Relaxed structures from a DFT study of Ru substituting for Co at the coincidence interface of Si-terminated CoSi2(111) with two sheets of graphene

They can include metastable forms and reference structures, such as a clean host or a free molecule. Learned potentials proposed many of the starting structures, and made any amorphous part.

A periodic cell (Co31RuSi64), relaxed in r2SCAN+rVV10:
96
Lattice="10.6141 0 0 0 10.6141 0 0 0 10.6141" pbc="T T T"
Si 1.295 1.316 1.31
Si 9.288 1.314 1.313
Si 1.295 3.974 1.322
Si 9.288 3.97 1.319
Si 1.313 6.629 1.308
Si 3.964 6.59 1.316
Si 6.618 6.585 1.313
Si 9.268 6.633 1.311
Si 9.285 9.249 1.307
Si 1.298 9.251 1.312
Si 3.982 9.258 1.298
Si 6.603 9.262 1.301
Si 3.831 1.327 1.449
Si 6.75 1.321 1.447
Si 3.878 4.034 1.404
Si 6.704 4.033 1.401
Co 10.598 2.621 2.64
Co 5.291 2.663 2.622
Co 5.292 7.949 2.602
Co 10.598 7.948 2.641
Co 2.66 10.558 2.62
Co 7.926 10.556 2.623
Co 2.6 5.32 2.679
Co 7.98 5.317 2.677
Si 1.317 1.289 3.966
Si 3.969 1.315 3.986
Si 6.613 1.315 3.987
Si 9.267 1.286 3.961
Si 1.305 3.946 3.973
Si 9.277 3.95 3.977
Si 3.959 3.974 3.985
Si 6.623 3.969 3.983
Si 1.29 6.638 3.99
Si 3.972 6.628 3.965
Si 6.612 6.633 3.967
Si 9.292 6.633 3.987
Si 6.613 9.248 3.979
Si 1.315 9.271 3.965
Si 3.97 9.252 3.982
Si 9.27 9.271 3.969
Co 2.64 2.623 5.296
Co 7.943 2.621 5.295
Co 5.293 5.301 5.294
Co 10.598 5.277 5.295
Co 2.64 7.947 5.295
Co 7.944 7.947 5.295
Co 5.291 10.601 5.295
Co 10.598 10.593 5.295
Si 1.317 1.286 6.624
Si 3.969 1.317 6.605
Si 6.615 1.314 6.603
Si 9.266 1.288 6.629
Si 9.28 3.945 6.613
Si 1.305 3.951 6.618
Si 3.961 3.972 6.604
Si 6.622 3.973 6.607
Si 1.292 6.634 6.599
Si 3.971 6.631 6.624
Si 6.613 6.628 6.621
Si 9.292 6.638 6.602
Si 3.973 9.249 6.608
Si 1.313 9.272 6.625
Si 6.613 9.251 6.61
Si 9.269 9.27 6.623
Co 2.602 5.32 7.912
Co 7.982 5.318 7.911
Co 10.599 7.947 7.949
Co 10.6 2.622 7.95
Co 5.291 2.665 7.967
Co 5.292 7.946 7.986
Co 2.66 10.557 7.968
Co 7.924 10.557 7.97
Si 3.833 1.325 9.141
Si 6.752 1.327 9.14
Si 3.878 4.035 9.188
Si 6.707 4.032 9.187
Si 1.294 1.316 9.28
Si 9.291 1.313 9.277
Si 1.296 3.972 9.268
Si 9.287 3.972 9.271
Si 1.312 6.633 9.283
Si 3.966 6.586 9.274
Si 6.617 6.588 9.276
Si 9.271 6.629 9.28
Si 1.301 9.249 9.279
Si 3.982 9.261 9.292
Si 6.603 9.255 9.288
Si 9.284 9.252 9.281
Ru 5.292 2.405 10.602
Co 2.657 2.666 10.602
Co 7.927 2.662 10.602
Co 5.291 5.172 10.602
Co 10.597 5.302 10.602
Co 2.677 7.949 10.602
Co 7.905 7.949 10.602
Co 10.601 10.6 10.602

A periodic cell (Co31RuSi64), relaxed in r2SCAN+rVV10:
96
Lattice="10.6141 0 0 0 10.6141 0 0 0 10.6141" pbc="T T T"
Si 1.306 1.324 1.316
Si 9.278 1.33 1.318
Si 1.304 3.989 1.323
Si 3.964 3.983 1.314
Si 6.62 3.988 1.318
Si 9.279 3.983 1.319
Si 1.305 6.623 1.319
Si 3.964 6.628 1.318
Si 6.622 6.623 1.315
Si 9.28 6.628 1.323
Si 1.305 9.287 1.318
Si 9.28 9.281 1.315
Si 3.905 1.389 1.376
Si 6.678 1.382 1.374
Si 3.906 9.222 1.375
Si 6.678 9.228 1.375
Co 10.598 2.654 2.643
Co 2.635 5.306 2.644
Co 7.948 5.306 2.643
Co 10.6 7.957 2.644
Co 5.291 2.671 2.659
Co 5.292 7.941 2.659
Co 2.622 10.612 2.659
Co 7.963 10.612 2.66
Si 1.304 1.334 3.976
Si 3.964 1.325 3.974
Si 6.62 1.33 3.976
Si 9.28 1.329 3.974
Si 1.309 3.977 3.968
Si 3.958 3.989 3.978
Si 6.626 3.983 3.973
Si 9.273 3.984 3.971
Si 1.31 6.633 3.972
Si 3.96 6.622 3.973
Si 6.625 6.628 3.978
Si 9.274 6.628 3.968
Si 1.306 9.277 3.974
Si 3.963 9.287 3.976
Si 6.621 9.28 3.974
Si 9.279 9.281 3.977
Co 2.635 2.655 5.294
Co 7.948 2.655 5.295
Co 5.292 5.305 5.295
Co 10.599 5.305 5.295
Co 2.637 7.955 5.295
Co 7.949 7.956 5.296
Co 5.292 10.612 5.295
Co 10.599 10.612 5.295
Si 1.305 1.329 6.613
Si 3.963 1.331 6.616
Si 6.622 1.324 6.614
Si 9.278 1.334 6.616
Si 1.31 3.982 6.622
Si 3.959 3.982 6.613
Si 6.624 3.989 6.617
Si 9.274 3.977 6.618
Si 1.311 6.627 6.619
Si 3.958 6.628 6.618
Si 6.626 6.622 6.612
Si 9.275 6.634 6.622
Si 1.304 9.282 6.616
Si 3.965 9.28 6.614
Si 6.621 9.286 6.617
Si 9.28 9.277 6.615
Co 5.292 2.669 7.931
Co 10.599 2.654 7.946
Co 2.637 5.304 7.947
Co 7.949 5.305 7.946
Co 5.293 7.941 7.931
Co 10.601 7.957 7.947
Co 2.621 10.613 7.93
Co 7.963 10.612 7.932
Si 3.906 1.383 9.214
Si 6.678 1.388 9.216
Si 3.905 9.229 9.216
Si 6.679 9.222 9.214
Si 1.304 1.329 9.276
Si 9.279 1.324 9.272
Si 1.305 3.983 9.268
Si 3.963 3.987 9.276
Si 6.621 3.983 9.272
Si 9.28 3.988 9.272
Si 1.306 6.628 9.271
Si 3.965 6.623 9.272
Si 6.62 6.628 9.276
Si 9.28 6.622 9.267
Si 1.306 9.281 9.272
Si 9.279 9.287 9.275
Co 2.62 2.669 10.603
Co 7.962 2.669 10.602
Co 5.292 5.305 10.602
Co 10.599 5.305 10.602
Co 2.623 7.942 10.603
Co 7.964 7.941 10.602
Ru 5.292 10.612 10.601
Co 10.599 10.612 10.602

A periodic cell (C84Co35RuSi72), relaxed in r2SCAN+rVV10 with the first 69 atoms held:
192
Lattice="5.6295 9.7506 0 -11.259 0 0 0 0 20.6422" pbc="T T T"
C -9.938 0.454 15.361
C -2.432 0.453 15.366
C -4.844 0.918 15.366
C -1.091 0.918 15.361
C -7.257 1.382 15.364
C -3.504 1.382 15.369
C -9.669 1.847 15.358
C -5.916 1.847 15.364
C -8.33 2.31 15.364
C -0.823 2.311 15.358
C -3.235 2.775 15.366
C 0.517 2.775 15.361
C -5.648 3.239 15.358
C -1.894 3.239 15.364
C -8.061 3.704 15.366
C -4.308 3.704 15.361
C -6.72 4.168 15.361
C 0.786 4.169 15.366
C -1.627 4.632 15.364
C 2.126 4.632 15.369
C -4.04 5.097 15.358
C -0.287 5.098 15.364
C -6.452 5.561 15.358
C -2.7 5.56 15.364
C -5.112 6.025 15.361
C 2.394 6.025 15.366
C -0.019 6.489 15.358
C 3.735 6.489 15.364
C -2.432 6.954 15.366
C 1.321 6.954 15.361
C -4.844 7.419 15.366
C -1.091 7.419 15.361
C -3.504 7.883 15.369
C 4.002 7.883 15.364
C -5.916 8.348 15.364
C 1.59 8.347 15.358
C -0.823 8.812 15.358
C 2.929 8.811 15.364
C -3.236 9.276 15.366
C 0.517 9.275 15.361
C -1.895 9.74 15.364
C 5.611 9.74 15.358
Si -9.134 0.296 18.769
Si -5.378 0.299 18.769
Si -1.629 0.3 18.769
Si -3.504 3.547 18.769
Si 0.252 3.55 18.769
Si -7.258 3.551 18.769
Si -5.378 6.8 18.769
Si -1.629 6.801 18.769
Si 2.125 6.797 18.769
Co -9.133 2.464 19.424
Co -5.382 2.466 19.424
Co -1.626 2.467 19.424
Co -7.255 5.717 19.424
Co -3.503 5.714 19.424
Co 0.248 5.716 19.424
Co -5.382 8.966 19.424
Co -1.626 8.968 19.424
Co 2.126 8.964 19.424
Si -7.257 1.382 20.189
Si -3.504 1.382 20.186
Si 0.249 1.382 20.189
Si -5.38 4.632 20.189
Si -1.627 4.632 20.189
Si 2.126 4.632 20.186
Si -3.504 7.883 20.186
Si 0.249 7.883 20.189
Si 4.002 7.883 20.189
Si -9.134 2.461 1.067
Si -5.381 2.464 1.067
Si -1.627 2.462 1.067
Si -7.254 5.716 1.067
Si -3.506 5.715 1.067
Si 0.249 5.714 1.067
Si -5.38 8.965 1.07
Si -1.63 8.965 1.067
Si 2.128 8.965 1.067
Co -7.258 1.38 1.844
Co -3.502 1.38 1.842
Co 0.25 1.381 1.845
Co -5.38 4.632 1.844
Co -1.628 4.63 1.84
Co 2.128 4.631 1.838
Co -3.503 7.881 1.843
Co 0.25 7.883 1.84
Co 4.003 7.882 1.845
Si -9.135 0.296 2.588
Si -5.38 0.298 2.57
Si -1.626 0.297 2.586
Si -7.256 3.547 2.57
Si -3.503 3.547 2.57
Si 0.25 3.549 2.571
Si -5.38 6.799 2.587
Si -1.627 6.798 2.57
Si 2.126 6.798 2.57
Si -7.276 1.365 4.142
Si -3.507 1.365 4.141
Si 0.239 1.364 4.147
Si -5.391 4.629 4.143
Si -1.636 4.62 4.137
Si 2.114 4.62 4.136
Si -3.52 7.873 4.146
Si 0.237 7.869 4.138
Si 3.996 7.873 4.147
Co -9.155 0.28 4.897
Co -5.392 0.286 4.869
Co -1.627 0.28 4.895
Co -7.268 3.537 4.869
Co -3.514 3.536 4.868
Co 0.239 3.534 4.869
Co -5.392 6.8 4.897
Co -1.641 6.787 4.869
Co 2.116 6.788 4.869
Si -9.144 2.457 5.647
Si -5.39 2.454 5.639
Si -1.636 2.457 5.646
Si -7.27 5.703 5.647
Si -3.512 5.703 5.646
Si 0.239 5.704 5.633
Si -1.635 8.951 5.647
Si 2.113 8.952 5.647
Si -5.39 8.954 5.721
Si -9.1 0.311 7.172
Si -5.392 0.291 7.165
Si -1.683 0.308 7.17
Si -7.263 3.533 7.165
Si -3.518 3.532 7.165
Si 0.238 3.541 7.162
Si -5.393 6.736 7.172
Si -1.635 6.782 7.162
Si 2.108 6.783 7.163
Co -9.131 2.464 7.935
Co -5.391 2.452 7.924
Co -1.65 2.461 7.934
Co -7.274 5.685 7.935
Co -3.513 5.684 7.932
Co 0.236 5.701 7.917
Co -1.622 8.956 7.934
Co 2.096 8.956 7.934
Ru -5.393 8.954 8.178
Si -7.252 1.376 8.591
Si -3.532 1.376 8.582
Si -5.394 4.601 8.583
Si -1.629 4.624 8.587
Si 2.101 4.625 8.579
Si 0.237 7.854 8.581
Si 0.24 1.518 8.664
Si -3.388 7.794 8.66
Si 3.861 7.794 8.671
C -6.27 0.408 12.003
C -2.517 0.409 12.01
C -8.683 0.873 12.006
C -4.93 0.873 12.003
C -7.342 1.337 11.999
C 0.164 1.337 12.019
C -9.755 1.802 12.013
C -2.249 1.802 12.008
C -4.662 2.266 12.004
C -0.909 2.266 12.014
C -7.074 2.731 12.003
C -3.321 2.73 12.002
C -5.734 3.194 12.007
C 1.773 3.194 12.009
C -8.146 3.659 12.007
C -0.64 3.658 12.005
C -3.054 4.123 12.001
C 0.7 4.123 12.007
C -5.466 4.587 12.011
C -1.713 4.587 11.997
C -7.878 5.052 12.011
C -4.125 5.052 12.008
C -6.538 5.516 12.015
C 0.967 5.516 12.007
C -1.444 5.981 12.002
C 2.308 5.98 12.009
C -3.857 6.444 12.01
C -0.104 6.444 12.008
C -6.27 6.908 12.016
C -2.517 6.909 12.006
C -4.93 7.372 12.015
C 2.576 7.373 12.01
C 0.164 7.838 12.01
C 3.917 7.837 12.012
C -2.249 8.303 12.009
C 1.504 8.302 12.011
C -4.662 8.766 12.015
C -0.909 8.767 12.009
C -3.322 9.231 12.01
C 4.185 9.231 12.016
C 1.773 9.694 12.008
C 5.525 9.694 12.02

A slab (C84Co35RuSi72), relaxed in r2SCAN+rVV10 with the first 69 atoms held:
192
Lattice="5.6295 9.7506 0 -11.259 0 0 0 0 30.24" pbc="T T F"
C -9.938 0.454 9.83
C -2.432 0.453 9.834
C -4.844 0.918 9.834
C -1.091 0.918 9.83
C -7.257 1.382 9.833
C -3.504 1.382 9.837
C -9.669 1.847 9.827
C -5.916 1.847 9.832
C -8.33 2.31 9.832
C -0.823 2.311 9.827
C -3.235 2.775 9.834
C 0.517 2.775 9.83
C -5.648 3.239 9.827
C -1.894 3.239 9.832
C -8.061 3.704 9.834
C -4.308 3.704 9.83
C -6.72 4.168 9.83
C 0.786 4.169 9.834
C -1.627 4.632 9.833
C 2.126 4.632 9.837
C -4.04 5.097 9.827
C -0.287 5.098 9.832
C -6.452 5.561 9.827
C -2.7 5.56 9.832
C -5.112 6.025 9.83
C 2.394 6.025 9.834
C -0.019 6.489 9.827
C 3.735 6.489 9.832
C -2.432 6.954 9.834
C 1.321 6.954 9.83
C -4.844 7.419 9.834
C -1.091 7.419 9.83
C -3.504 7.883 9.837
C 4.002 7.883 9.833
C -5.916 8.348 9.832
C 1.59 8.347 9.827
C -0.823 8.812 9.827
C 2.929 8.811 9.832
C -3.236 9.276 9.834
C 0.517 9.275 9.83
C -1.895 9.74 9.832
C 5.611 9.74 9.827
Si -9.134 0.296 13.237
Si -5.378 0.299 13.237
Si -1.629 0.3 13.237
Si -3.504 3.547 13.237
Si 0.252 3.55 13.237
Si -7.258 3.551 13.237
Si -5.378 6.8 13.237
Si -1.629 6.801 13.237
Si 2.125 6.797 13.237
Co -9.133 2.464 13.892
Co -5.382 2.466 13.892
Co -1.626 2.467 13.892
Co -7.255 5.717 13.892
Co -3.503 5.714 13.892
Co 0.248 5.716 13.892
Co -5.382 8.966 13.892
Co -1.626 8.968 13.892
Co 2.126 8.964 13.892
Si -7.257 1.382 14.658
Si -3.504 1.382 14.655
Si 0.249 1.382 14.657
Si -5.38 4.632 14.657
Si -1.627 4.632 14.658
Si 2.126 4.632 14.655
Si -3.504 7.883 14.655
Si 0.249 7.883 14.657
Si 4.002 7.883 14.658
C -6.213 0.41 6.46
C -2.46 0.41 6.459
C -8.625 0.875 6.46
C -4.872 0.875 6.46
C -7.285 1.339 6.46
C 0.221 1.339 6.459
C -9.698 1.803 6.459
C -2.192 1.803 6.459
C -4.604 2.268 6.46
C -0.851 2.268 6.459
C -7.017 2.732 6.46
C -3.264 2.732 6.46
C -5.677 3.196 6.46
C 1.829 3.196 6.46
C -8.089 3.661 6.46
C -0.583 3.661 6.459
C -2.996 4.125 6.46
C 0.757 4.125 6.46
C -5.409 4.589 6.46
C -1.656 4.589 6.46
C -7.821 5.054 6.46
C -4.068 5.053 6.46
C -6.481 5.518 6.46
C 1.025 5.518 6.46
C -1.387 5.982 6.46
C 2.365 5.982 6.46
C -3.8 6.446 6.46
C -0.047 6.446 6.46
C -6.213 6.911 6.46
C -2.46 6.911 6.46
C -4.872 7.375 6.46
C 2.634 7.375 6.46
C 0.221 7.839 6.46
C 3.974 7.839 6.46
C -2.192 8.304 6.46
C 1.561 8.304 6.46
C -4.604 8.768 6.459
C -0.851 8.768 6.46
C -3.264 9.232 6.46
C 4.242 9.232 6.459
C 1.829 9.697 6.459
C 5.582 9.697 6.459
Si -9.134 2.462 16.178
Si -5.382 2.464 16.179
Si -1.628 2.462 16.178
Si -7.255 5.716 16.178
Si -3.507 5.715 16.178
Si 0.249 5.715 16.178
Si -5.381 8.965 16.181
Si -1.63 8.966 16.178
Si 2.127 8.965 16.178
Co 2.127 4.631 16.95
Co -7.259 1.381 16.956
Co -3.503 1.381 16.953
Co 0.249 1.382 16.956
Co -5.38 4.632 16.955
Co -1.628 4.631 16.952
Co -3.504 7.881 16.954
Co 0.249 7.883 16.951
Co 4.002 7.882 16.956
Si -9.135 0.296 17.701
Si -5.38 0.298 17.684
Si -1.626 0.297 17.7
Si -7.257 3.548 17.684
Si -3.504 3.547 17.683
Si 0.25 3.549 17.684
Si -5.381 6.799 17.699
Si -1.627 6.798 17.683
Si 2.125 6.798 17.683
Si 2.112 4.622 19.249
Si 0.236 7.87 19.25
Si -7.277 1.367 19.254
Si -3.508 1.366 19.253
Si 0.237 1.365 19.259
Si -5.392 4.63 19.255
Si -1.637 4.621 19.25
Si -3.521 7.875 19.258
Si 3.995 7.874 19.26
Co -9.156 0.281 20.01
Co -5.393 0.287 19.983
Co -1.628 0.281 20.009
Co -7.269 3.539 19.983
Co -3.515 3.538 19.982
Co 0.238 3.535 19.983
Co -5.392 6.801 20.009
Co -1.642 6.789 19.983
Co 2.116 6.79 19.982
Si 0.238 5.705 20.747
Si -9.145 2.458 20.764
Si -5.391 2.456 20.753
Si -1.637 2.458 20.763
Si -7.271 5.705 20.763
Si -3.513 5.704 20.762
Si -5.391 8.956 20.837
Si -1.636 8.953 20.763
Si 2.112 8.953 20.763
Si -9.105 0.311 22.285
Si -5.395 0.292 22.28
Si -1.684 0.309 22.285
Si -7.266 3.535 22.28
Si -3.52 3.534 22.28
Si 0.237 3.539 22.279
Si -5.395 6.738 22.286
Si -1.639 6.785 22.278
Si 2.108 6.785 22.278
Co -5.393 2.454 23.037
Co -3.515 5.687 23.05
Co 0.234 5.702 23.029
Co -9.133 2.464 23.052
Co -1.652 2.462 23.051
Co -7.275 5.688 23.051
Co -1.626 8.958 23.051
Co 2.095 8.958 23.05
Ru -5.394 8.954 23.295
Si -7.253 1.378 23.706
Si -3.534 1.378 23.705
Si -5.396 4.602 23.705
Si -1.63 4.625 23.701
Si 2.099 4.627 23.701
Si 0.235 7.855 23.7
Si 0.237 1.518 23.8
Si -3.389 7.795 23.798
Si 3.859 7.797 23.798
